First-principles data

Compound; Space group; Case; Functional; E_vac − EF [eV]
monoclinic Hf6N5; C2/m, no. 12; (10-1) face; r2SCAN; 2.70
Ho6Tl2C; Fm-3m; (111) surface; r2SCAN; 3.59
monoclinic YNb2O6; C2/m, no. 12; (31-1) face; r²SCAN+rVV10; 3.49
monoclinic Lu2Mo2C3; C2/m, no. 12; (001) face; r2SCAN; 3.28
ZrCl; R-3m; (0001) surface; r²SCAN+D4; 3.79
Ca3CrS5; P63/mcm; (10-10) surface; r2SCAN; 3.13
Ta4NiAl; P4/mcc; (221) surface, no spin; r2SCAN; 4.24
Mn2Ir; Cmmm; (100) surface; r2SCAN; 4.55
rhombohedral Sc2ZrCo9; R-3m, no. 166; (01-15) face; r2SCAN; 3.92
ScHf5Si4; P4/m; (120) surface; r2SCAN; 4.04
orthorhombic HfTa5Mo6; Immm, no. 71; (123) face; r²SCAN+rVV10; 4.73
VIrBe4; P63mc; (11-20) surface; r2SCAN; 4.85
ThAl3; P63/mmc; (0001) surface; r2SCAN; 3.84
Tb2MgNi2; P4/mbm; (110) surface, no spin; r²SCAN+rVV10; 3.36
monoclinic Mg2RuSi2; C2/m, no. 12; (20-1) face; r2SCAN; 3.51
orthorhombic Mn3Fe; Immm, no. 71; (010) face; r2SCAN; 4.46
orthorhombic TaNb12Al3; Pmmm, no. 47; (101) face; r2SCAN; 4.13
monoclinic Ho5S7; C2/m, no. 12; (20-3) face; r2SCAN; 3.85
rhombohedral La6HfO12; R-3, no. 148; (0001) face; r2SCAN; 5.45
monoclinic InZr2Te4; P2/m, no. 10; (001) face; PBEsol; 3.91
monoclinic Fe8Co3; C2/m, no. 12; (112) face; r2SCAN; 4.90
Tm2Mo3Si4; P21/c; (010) surface; r2SCAN; 3.42
orthorhombic SrPtZn; Pnma, no. 62; (210) face; LDA; 3.22
orthorhombic MnNi3Ga; Cmmm, no. 65; (151) face; r2SCAN; 4.79
orthorhombic LiYbSb; Pnma, no. 62; (101) face; r²SCAN+rVV10; 3.32
hexagonal Rh6Sn3B2Bi2; P-62m, no. 189; (0001) face; r2SCAN; 4.64
monoclinic Ti3Nb2Mo; C2/m, no. 12; (40-1) face; r2SCAN; 3.56
FeB-type zirconium monosilicide; -; (110) face; r2SCAN; 3.67
B2 HfCo; Pm-3m, no. 221; (211) face; r2SCAN; 3.79
monoclinic Ba3LaO4; C2/m, no. 12; (31-1) face; r²SCAN+rVV10; 2.63
rhombohedral ScHf4N5; R-3m, no. 166; (10-17) face; r2SCAN; 2.63
hexagonal BaPd3Au2; P6/mmm, no. 191; (10-11) face; r2SCAN; 4.20